{"formula": "near-interface V_Ge in a SiO2/Si0.5Ge0.5(001) stack (Si0.5Ge0.5 strained to the Si lattice)", "case": "6.2 Å into the Si0.5Ge0.5 from interface 2, at a site bonded to 2 Ge + 2 Si", "xc": "DFT-HSE06", "remark": "one site in one model; not converged with the cell's size; this method missed its lab check", "0/-1 trap level above the Si0.5Ge0.5 valence band edge [eV]": 0.19, "energy from the 0/-1 defect transition level up to the Si0.5Ge0.5 CBM [eV]": 0.55, "(0/-1) charge transition level above the VBM of amorphous SiO2 [eV]": 4.88, "energy from the 0/-1 transition level up to the amorphous SiO2 CBM [eV]": 2.59, "-1/-2 trap level above the Si0.5Ge0.5 valence band edge [eV]": 0.43, "energy from the -1/-2 defect transition level up to the Si0.5Ge0.5 CBM [eV]": 0.30}